We ran r2SCAN+rVV10 on cubic BAs(110) on cubic PbTe(100) and found that its work of separation is 0.542 J/m², its shortest distance across is 2.28 Å and its interface dipole is 0.993 eV.
We ran r2SCAN+rVV10 on α-Pt2Si(101) on hexagonal Yb3Si5(10-10) and found that its work of separation is 2.77 J/m² and its shortest distance across is 2.32 Å.
When rhombohedral PtTe(0001) on cubic CoAl(110), fit 2 is calculated with r2SCAN+rVV10, the work of separation is 1.54 J/m², the shortest distance across is 2.54 Å and the contact potential is -0.170 eV.
When tetragonal LuPO4(110) on cubic BaSnO3(100) is calculated with r2SCAN+rVV10, the work of separation is 0.973 J/m², the shortest distance across is 2.08 Å and the interface dipole is 1.26 eV.
We ran r2SCAN+rVV10 on Fm-3m Ag(100) on P21/c La2SiO5(010), fit 3 (remark: this method failed a lab check: work of separation) and found that its work of separation is 0.697 J/m².
When cubic CsPbBr3(100) on tetragonal BaTiO3(100) is calculated with r2SCAN+rVV10, the work of separation is 1.05 J/m², the shortest distance across is 2.72 Å and the interface dipole is 0.330 eV.
We ran r2SCAN+rVV10 on orthorhombic GeF2(100) on rhombohedral Al2O3(11-23), fit 2 and found that its work of separation is 1.92 J/m², its shortest distance across is 1.68 Å and its interface dipole is 0.763 eV.
When orthorhombic CsCuO(110) on half-Heusler YNiSb(110) is calculated with r2SCAN+rVV10, the work of separation is 0.578 J/m², the shortest distance across is 2.17 Å and the interface dipole is -2.90 eV.
When CsCl-type NdCd(110) on trigonal HfSe2(0001) is calculated with r2SCAN+rVV10 (remark: this method failed a lab check: work of separation), the work of separation is 1.32 J/m².
We ran r2SCAN+rVV10 on hexagonal CdS(10-10) on rhombohedral RbPrSe2(10-14) and found that its work of separation is 0.523 J/m², its shortest distance across is 2.66 Å and its interface dipole is 1.19 eV.
When P31c Si3N4(10-10) on P42/nmc Zn3P2(100) is calculated with r2SCAN+rVV10, the work of separation is 1.54 J/m², the shortest distance across is 1.92 Å and the interface dipole is 0.166 eV.
We ran r2SCAN+rVV10 on tetragonal TaP(101) on fcc Au(111), fit 3 and found that its work of separation is 2.67 J/m², its shortest distance across is 2.39 Å and its contact potential is -0.519 eV.
We ran r2SCAN+rVV10 on cubic BaO(100) on cubic SrTiO3(100) and found that its work of separation is 2.95 J/m², its shortest distance across is 1.98 Å and its interface dipole is -2.88 eV.
We ran r2SCAN+rVV10 on orthorhombic CaTi2O4(001) on tetragonal MoSi2(001) and found that its work of separation is 1.96 J/m², its shortest distance across is 1.72 Å and its contact potential is -1.69 eV.
We ran r2SCAN+rVV10 on rhombohedral La4Ti3O12(0001) on hexagonal MoS2(0001) and found that its work of separation is 0.501 J/m², its shortest distance across is 3.18 Å and its interface dipole is -0.351 eV.
We ran r2SCAN+rVV10 on stannite Ag2ZnSnS4(001) on tetragonal Sr4P2O(001) and found that its work of separation is 1.21 J/m², its shortest distance across is 2.39 Å and its interface dipole is 0.810 eV.